r2SCAN gives an YbH2O2Cl(010) slab in P2_1/m (7.0 Å film) a surface energy of 0.58 J/m².
LDA gives the (100) surface of Na2TlPS4 in I-42m (3.5 Å film) (remark: doubtful: it includes the strain energy of another functional's geometry) a surface energy of 0.42 J/m².